Calculated properties

hexagonal ruthenium metal [No. 194], Cu on one Ru site paired with Cl displaced from the center of a second, vacant Ru site, supercell, N_sites = 96 by RPBE on rescaled r2SCAN geometries (remark: not checked against measurements; may include binding to the vacancy beside Cl; only an order of magnitude, with no vibrational entropy) -> base-10 logarithm of the mass-action constant for pair formation at 100 °C (dilute solution, concentrations per host atom) 5.5, base-10 logarithm of the mass-action constant for pair formation at 400 °C (dilute solution, concentrations per host atom) 3.4